crystal	space group	case	theory	remark	energy of substitution [eV]
In2GaAl3N6	P3m1, #156	silicon incorporated on the aluminum sublattice (site 2 of 3), site fraction 1/9	PET-OMat-S (machine-learned potential)	-	1.1
Mg4Ag3Au	Im-3m, #229	copper incorporated on the magnesium sublattice, site fraction 1/16	PBEsol	doubtful	0.9
nevskite (BiSe)	P-3m1, #164	sulfur incorporated on the selenium sublattice (site 1 of 3), site fraction 1/18	PBE+D3(BJ)	-	-0.1
AlScGaN3	I4mm, #107	zinc incorporated on the gallium sublattice, site fraction 1/5	PET-MAD-S 1.6 (machine-learned potential)	-	1.2
InGaZnO4	R3m	Pb substituting for Ga, 1 in 4	LDA	doubtful: it includes the strain energy of another functional's geometry	4.0
calcite-type GaBO3	R-3c, #167	silicon incorporated on the boron sublattice, site fraction 1/8	PBEsol	-	2.6
MoP2	P63/mmc, #194	tantalum incorporated on the molybdenum sublattice, site fraction 1/8	LAK	doubtful: it includes the strain energy of another functional's geometry	0.0
Mg2CdZnO4	Pmm2, #25	boron incorporated on the zinc sublattice, site fraction 1/4	PBEsol+D3(BJ)	doubtful: it includes the strain energy of another functional's geometry	1.1